First-principles data

When Al(CH3)3F adsorbed on Al-terminated Al3Ta(110) precovered with 8.6 C per nm² (supercell area of 1.4 nm²) is calculated with rev-vdW-DF2 (remark: this method missed its lab check on clean surfaces; the surface itself rearranges; the layer rearranges into a lower form than its reference; the layer has a lower arrangement that the search missed; may include a further rebuilding of the surface), the ΔE_form (ref. Al(s), CH4(g), HF(g), H2(g)) is -1.80 eV.
We ran HSE06 on r2SCAN geometries on an O atom (bonded to 1 Ga and 3 Zn; to 1 Ga and 2 Zn without the defect; 3.10 Å from the defect) at interstitial H (charge -1; as H on metal; nearest metals Zn at 1.6 Å, Zn at 1.7 Å, Ga at 2.8 Å, Ga at 3.3 Å and Zn at 3.4 Å) in a-Ga-Zn-O (cation ratio Ga:Zn = 1:1) (remark: such values missed their lab check; a learned potential made the glass; usually not the lowest form at this charge; includes a lasting rearrangement of the glass; the sign means little, as η is near 1) and found that its ¹⁷O C_Q is -2.50 MHz.
We ran HSE06 at r2SCAN's lattice on a defect pair of a N interstitial and B on the Ga site (N_i–B_Ga) in alpha-gallium mononitride (charge +1, Cs symmetry, local vibrational mode: the highest of 8, mainly a stretch of N-N) and found that its harmonic frequency is 1541 1/cm.
When solid C3H6NSb (SMILES [CH3][Sb]([CH3])[C]#N) (molecular crystal, space group C2/c, Z = 4 in the primitive cell) is calculated with rev-vdW-DF2 (remark: this method missed its lab check on differences between like compounds; melting and decomposition are ignored; this functional's sublimation energies depend on the pseudopotentials), the base-10 logarithm of the vapor pressure in Pa at 25 °C is 0.0, the base-10 logarithm of the vapor pressure in Pa at 75 °C is 2.1, the base-10 logarithm of the vapor pressure in Pa at 125 °C is 3.7 and the T_subl at p_sat = 1 Torr is 349 K.